## LaCoB4 [Pbam], (021) surface
r2SCAN results
work function: 3.37 eV

## Hf12Ir49W3 [Fm-3m, #225]
r2SCAN results
density: 20.82 g/cm³
energy above competing phases: -3 meV/atom
cohesive energy: 7.74 eV/atom
states at Fermi level: 0.49 per eV per atom